Crystal, Space group, System, Theory, Remark, Result
HfS₂Se₄Zr₂, P3m1, -, rev-vdW-DF2, -, formation energy from the elements -1.54 eV per atom
Se₅Sn₇Te₂, R3̄m, under +4.5% shear between [112̄0] and [0001], SevenNet-0 (machine-learned potential), -, lowest optical phonon frequency at Γ (imaginary shown as negative) -41.37 cm^-1
AgI₆LaLi₂, P3̄m1, -, hybrid DFT (HSE06), -, formation energy from the elements -1.30 eV per atom
Al₂BaSn₃, P6/mmm, keeping the BaGa₂Sn₃ lattice, optB88-vdW, doubtful, density of states N(E) averaged over approximately E_F ± 0.2 eV 0.498 states/eV per atom
Y3ZrSn2, P-4m2, -, PET-OMAD-S (machine-learned potential), -, shear modulus (VRH average) 32.34 GPa; VRH Young's modulus 83.12 GPa; elastic constant C11 95.62 GPa; elastic constant C12 56.12 GPa; elastic constant C13 34.86 GPa; elastic constant C33 139.0 GPa
CdHf₅, P4/mmm, "under uniaxial strain of +2% in the [100] direction, other dimensions fixed", SevenNet-l3i5 (machine-learned potential), without LO-TO splitting, highest-frequency Γ mode without LO–TO splitting 125 cm^-1
Ca₂CdCsO₄Rb, Cm, -, mTASK, -, computed E_g (direct) 3.490 eV
In₂N₆Sc₃Y, P2/m, -, rVV10, -, V/N 12.8 Å3/atom
Mg2BeO3, Cc, -, MACE-MPA-0 (machine-learned potential), -, lowest optical phonon frequency at Γ (imaginary shown as negative) 157.6 cm^-1
TiMo2Sb, Ama2, -, DFT (PBEsol), -, V/N 16.2 Å3/atom
Fr₂H₆Pd, Fm3̄m, pressure: 3 GPa, LDA (VWN), -, computed E_g (direct) 3.008 eV
Cu₂Nb, P6/mmm, keeping the NbAu₂ lattice, DFT (r2SCAN), -, density of states N(E) averaged over approximately E_F ± 0.2 eV 0.367 states/eV per atom; Fermi-surface average of v_F 4.221 10⁵ m/s; intraband plasma frequency ω_p (isotropic average) 3.841 eV; ω_p (basal plane) 1.911 eV; ω_p ∥ c 6.079 eV; ρ_0λ averaged over transport directions 21.51 10⁻¹⁶ Ω m²